Computed values

Within r2SCAN+rVV10, the (001) surface of Al4SnBi2Te (I-42m) is found to have a surface energy per unit area of 0.74 J/m².